Simulation summary

formula; symmetry; method; shear modulus [GPa]; Young's modulus [GPa]; Poisson ratio; density [g/cm³]; hydrostatic bulk modulus [GPa]; universal anisotropy index; measured
zinc nickel oxide (ZnNi2O4); I41/amd, no. 141; r²SCAN+U; 69.3; 184; 0.33; 5.93; 182; 0.74; -
titanium palladium oxide (Ti3PdO); I4/mcm, no. 140; DFT (r2SCAN); 57.8; 156; 0.35; 6.47; 174; 0.68; -
Ba2RhO3F; P4/nmm, no. 129; DFT (r2SCAN); 42.9; 112; 0.31; 6.57; 94.2; 0.97; -
intermetallic HfRu3Ga2; P-3m1, no. 164; DFT (r2SCAN); 102; 265; 0.30; 11.8; 220; 0.08; -
calcium nickel oxide (CaNi2O4); P2/c, no. 13; r²SCAN+U; 58.4; 154; 0.32; 4.71; 138; 1.3; -
intermetallic V2MoRu; P4/mmm, no. 123; DFT (r2SCAN); 120; 312; 0.30; 9.01; 258; 0.38; -
intermetallic Ta3Mn8Al; P3m1, no. 156; DFT (r2SCAN); 104; 244; 0.18; 10.2; 125; 0.04; -
intermetallic Li2AuSn2; I41/amd, no. 141; DFT (r2SCAN); 24.3; 63.4; 0.31; 7.18; 54.7; 1.1; -
Nb2Pd3Se8; Pbam; DFT (r2SCAN); 17.3; 42.2; 0.22; 6.19; 21.8; 2.2; -
SrBON; P21/c, no. 14; DFT (r2SCAN); 39.9; 103; 0.30; 4.17; 77.1; 1.0; -
Ba2IrGa; R3m; r²SCAN+rVV10; 4.3; 12.2; 0.40; 6.15; 18.0; 9.9; -
cobalt platinum oxide (CoPt3O8); R-3m, no. 166; r²SCAN+rVV10; 52.2; 131; 0.26; 9.42; 53.9; 9.6; -
intermetallic Mg3NbFe8; R3m, no. 160; DFT (r2SCAN); 67.5; 169; 0.25; 6.05; 112; 0.08; -
barium lanthanum manganese sulfide (BaLaMn2S5); P4/mmm, no. 123; DFT (r2SCAN); 25.2; 66.6; 0.32; 4.38; 59.3; 1.4; -
terbium manganese oxide (TbMn2O5); Pbam, no. 55; r²SCAN+U; 90.9; 233; 0.28; 6.57; 172; 0.35; density = 6.52 g/cm³ (X-ray)
silver tin telluride (Ag2Sn2Te3); P21/c, no. 14; r²SCAN+rVV10; 10.5; 28.6; 0.37; 6.85; 32.3; 3.1; -